[r2SCAN meta-GGA] alpha-aluminum(III) oxide, Hf-O pair (Hf_{Al}–O_{i}), charge -1, C1 symmetry, local vibrational mode: the 3rd highest of 3 (remark: its lab check passed, but had no case like this; less sure, as it changed much in a smaller cell; may lie within the host's longitudinal optical band): ν_harm(¹⁸O) − ν_harm(¹⁶O) for isotopic substitution of the defect O = -8.8 1/cm
[r2SCAN meta-GGA] cubic boron monoarsenide (space group F-43m, no. 216), H interstitial, charge -1, C3v symmetry, local vibrational mode: the highest of 4, mainly a stretch of B-H: deuterium isotopic shift Δν in the harmonic approximation (D substituted for the defect H) = -656.2 1/cm, H/D wavenumber ratio in the harmonic approximation on deuteration of the defect = 1.373, harmonic isotope shift for ¹¹B → ¹⁰B at a B atom 1.20 Å from the defect's H = 7.1 1/cm
[r2SCAN meta-GGA] GaN (gallium mononitride), Fe-N pair (Fe_{Ga}–N_{i}), charge 0, Cs symmetry, local vibrational mode: the 4th highest of 4, mostly of atoms other than the defect's N, in a phonon gap (remark: its lab check passed, but had no case like this): harmonic ¹⁴N → ¹⁵N isotope shift for the defect N atom = -1.3 1/cm, harmonic mode shift Δν on ¹⁵N labelling of one ¹⁴N site 1.32 Å away from the defect N = -8.8 1/cm
[r2SCAN meta-GGA] 4H-carborundum, Ga-C pair (Ga_{Si}–C_{i}), 4H polytype, charge 0, Cs symmetry, local vibrational mode: the only one, mainly a stretch of C-C: Δω_harm (¹²C→¹³C at defect C) = -35.0 1/cm, harmonic isotope shift ν(¹³C) − ν(¹²C) for one C neighbor 1.28 Å from the defect's C = -34.6 1/cm
[r2SCAN meta-GGA] HfZrO4 (space group Pc), La on Zr's site next to interstitial H, polar orthorhombic phase, Hf and Zr in alternate (001) planes, charge 0, C1 symmetry, local vibrational mode: the 2nd highest of 2, a bend or wag of H across its bond to O: Δω_harm (¹⁶O → ¹⁸O at an O site 0.97 Å from the defect H) = -2.1 1/cm
[r2SCAN meta-GGA] 2H-MoS2 (space group P63/mmc), N on S's site next to Ti on Mo's site, 2H polytype, at the measured lattice, charge -1, Cs symmetry, local vibrational mode: the 5th highest of 5, mostly of atoms other than the defect's N, in a phonon gap (remark: its lab check passed, but had no case like this): isotope shift of the harmonic wavenumber (³⁴S in place of ³²S at a nearby S) = -2.9 cm-1
[r2SCAN meta-GGA] CuAu-I ordered GaInAs2 (space group P-4m2, no. 115), Zn-H pair (Zn_{Ga}–H_{i}), In and Ga in alternate (001) planes (the real alloy is mostly random), charge 0, Cs symmetry, local vibrational mode: the 2nd highest of 3, a bend or wag of H across its bond to As: deuterium isotopic shift Δν in the harmonic approximation (D substituted for the defect H) = -135.4 1/cm, H/D wavenumber ratio in the harmonic approximation on deuteration of the defect = 1.379
[r2SCAN meta-GGA] zinc-blende GaAs (space group F-43m), O on As's site next to Si on Ga's site, charge +2, Cs symmetry, local vibrational mode: the highest of 4, shared by the defect's O and Si: harmonic vibrational frequency shift on substituting ³⁰Si for the defect's ²⁸Si = -10.1 1/cm, ν_harm(¹⁸O) − ν_harm(¹⁶O) for isotopic substitution of the defect O = -30.8 1/cm
[r2SCAN meta-GGA] monoclinic hafnium(IV) oxide, substitutional Li on the Hf site, charge -1, C1 symmetry, local vibrational mode: the only one, mainly a stretch of O-O (remark: its lab check passed, but had no case like this; may lie within the host's longitudinal optical band): ν_harm(¹⁸O) − ν_harm(¹⁶O) for isotopic substitution of the defect O = -23.6 1/cm, harmonic mode shift Δν upon ¹⁸O labeling of one ¹⁶O site 1.49 Å away from the defect O = -24.6 1/cm
[r2SCAN meta-GGA] InP (indium monophosphide), Be-O pair (Be_{In}–O_{P}), charge +2, Cs symmetry, local vibrational mode: the 4th highest of 8 found about its light atoms: ν_harm(¹⁸O) − ν_harm(¹⁶O) for isotopic substitution of the defect O = -2.2 1/cm
[r2SCAN meta-GGA] h-boron nitride (space group P6_3/mmc, no. 194), N-H pair (N_{B}–H_{i}), at the measured lattice, charge 0, Cs symmetry, local vibrational mode: the only one, mainly a stretch of N-H: deuterium isotopic shift Δν in the harmonic approximation (D substituted for the defect H) = -968.7 1/cm, H/D wavenumber ratio in the harmonic approximation on deuteration of the defect = 1.367, harmonic wavenumber shift Δν for ¹⁵N-for-¹⁴N substitution at one nitrogen atom 1.00 Å from the defect's hydrogen = -8.0 1/cm
[r2SCAN meta-GGA] GaP (gallium monophosphide), Si-vacancy pair (Si_{Ga}–Vac_{Ga}), charge -2, Cs symmetry, local vibrational mode: the 4th highest of 4, mostly of atoms other than the defect's Si, in a phonon gap (remark: its lab check passed, but had no case like this): harmonic vibrational frequency shift on substituting ³⁰Si for the defect's ²⁸Si = -0.3 1/cm
[r2SCAN meta-GGA] hexagonal lanthanum sesquioxide, Si-H pair (Si_{La}–H_{i}), charge +2, C1 but nearly Cs symmetry, local vibrational mode: the 3rd highest of 7 (remark: its lab check passed, but had no case like this; may depend on the cell's size and k-points): deuterium isotopic shift Δν in the harmonic approximation (D substituted for the defect H) = -6.7 1/cm, H/D wavenumber ratio in the harmonic approximation on deuteration of the defect = 1.008, harmonic vibrational frequency shift on substituting ³⁰Si for the defect's ²⁸Si = -13.1 1/cm
[r2SCAN meta-GGA] anatase titanium(IV) oxide (space group I4_1/amd, no. 141), Y-H pair (Y_{Ti}–H_{i}), charge 0, C1 but nearly Cs symmetry, local vibrational mode: the highest of 2, mainly a stretch of O-H: deuterium isotopic shift Δν in the harmonic approximation (D substituted for the defect H) = -992.0 1/cm, H/D wavenumber ratio in the harmonic approximation on deuteration of the defect = 1.375, Δω_harm (¹⁶O → ¹⁸O at an O site 0.97 Å from the defect H) = -11.4 1/cm
[r2SCAN meta-GGA] c-diindium trioxide, N-Si pair (N_{O}–Si_{In}), charge +4, C1 symmetry, local vibrational mode: the 2nd highest of 6 found about its light atoms, mainly a stretch of O-Si (remark: its lab check passed, but had no case like this; the defect has a further local mode, which wasn't calculated): harmonic vibrational frequency shift on substituting ³⁰Si for the defect's ²⁸Si = -13.5 1/cm, Δω_harm (¹⁶O → ¹⁸O at an O site 1.61 Å from the defect Si) = -23.9 1/cm
[r2SCAN meta-GGA] cubic yttrium sesquioxide, Hf-Si pair (Hf_{Y}–Si_{Y}), charge 0, C1 symmetry, local vibrational mode: the 3rd highest of 3 (remark: its lab check passed, but had no case like this): harmonic vibrational frequency shift on substituting ³⁰Si for the defect's ²⁸Si = -4.9 1/cm